[r2SCAN+rVV10] La3RuN4F [I4/mcm]: E_f = -1.58 eV atom⁻¹
[HSE06] LaDyTi2O5S2 [Cmmm, #65] (remark: 4f levels left out): computed energy band gap = 1.95 eV